First-principles data

Crystal & Space group & Theory & Remark & Result \\
\hline
ordered Ta₀.₅Nb₀.₅Co₃ & P4/mmm & PET-OMat-S (machine-learned potential) & - & G_Hill 114.1 GPa; VRH Young's modulus 290.4 GPa; C11 307.4 GPa; C12 164.8 GPa; C13 165.0 GPa; C33 307.5 GPa \\
ordered Al₀.₅In₀.₅N & P-4m2 & DFT-r2SCAN & - & G_Hill 84.84 GPa; VRH Young's modulus 218.8 GPa; mixing energy relative to InN and AlN in the F-43m structure 62.26 meV per atom; polycrystalline Poisson's ratio ν (Hill average) 0.289; longitudinal sound velocity vl (polycrystalline) 7.203 km s⁻¹; polycrystalline transverse sound velocity 3.922 km s⁻¹ \\
zinc-blende germanium carbide & F-43m & PET-OMat-S (machine-learned potential) & - & G_Hill 142.1 GPa; VRH Young's modulus 330.2 GPa; mixing energy relative to Ge and C in the Fd-3m structure 366.2 meV per atom; polycrystalline Poisson's ratio ν (Hill average) 0.162; longitudinal sound velocity vl (polycrystalline) 7.817 km s⁻¹; polycrystalline transverse sound velocity 4.964 km s⁻¹ \\
TiGe₂O₆ & C2 & MACE-MPA-0 (machine-learned potential) & - & G_Hill 19.80 GPa; VRH Young's modulus 46.78 GPa; maximum phonon frequency at Γ (simulation cell) 862.0 1/cm; mixing energy relative to GeO₂ and TiO₂ in the P3121 structure -8.201 meV per atom \\
ordered Mg₀.₅Cd₀.₅SnO₃ & R3 & SevenNet-l3i5+D3(BJ) (machine-learned potential) & - & G_Hill 58.22 GPa; VRH Young's modulus 153.3 GPa; C11 262.1 GPa; C12 128.9 GPa; C13 82.26 GPa; C33 181.6 GPa \\
ordered Zr₀.₅Ti₀.₅Se₁.₅S₀.₅ & Amm2 & MACE-MPA-0 (machine-learned potential) & - & G_Hill 22.64 GPa; VRH Young's modulus 60.27 GPa; maximum phonon frequency at Γ (simulation cell) 292.1 1/cm \\
Hf2ZrTi5N4 & Amm2 & PET-OMat-S (machine-learned potential) & - & G_Hill 111.7 GPa; VRH Young's modulus 280.0 GPa; maximum phonon frequency at Γ (simulation cell) 584.8 1/cm; mixing energy relative to Zr₃Ti₅N₄ and Hf₃Ti₅N₄ in the Amm2 structure 0.174 meV per atom \\
Sr₆SnPbO₂ & Fm-3m & PBE+D3(BJ) & doubtful & G_Hill 38.72 GPa; VRH Young's modulus 91.55 GPa; polycrystalline Poisson's ratio ν (Hill average) 0.182; longitudinal sound velocity vl (polycrystalline) 4.281 km s⁻¹; polycrystalline transverse sound velocity 2.669 km s⁻¹; θD from elastic constants 291.9 K \\
Zr₂VN₃ & P-3m1 & PET-OMat-S (machine-learned potential) & - & G_Hill 125.3 GPa; VRH Young's modulus 319.2 GPa; C11 378.5 GPa; C12 143.6 GPa; C13 174.3 GPa; C33 380.4 GPa \\
Zr₂TiPtSi₄ & Pm & PET-OMat-S (machine-learned potential) & - & G_Hill 52.35 GPa; VRH Young's modulus 139.8 GPa; polycrystalline Poisson's ratio ν (Hill average) 0.335 \\
Ti₂PtNiGe₂ & R3m & MACE-MPA-0 (machine-learned potential) & - & G_Hill 56.35 GPa; VRH Young's modulus 150.1 GPa; C11 225.5 GPa; C12 111.7 GPa; C13 105.8 GPa; C33 241.1 GPa \\
Ta₄WC₅ & Immm & PET-OMat-S (machine-learned potential) & - & G_Hill 172.3 GPa; VRH Young's modulus 441.0 GPa \\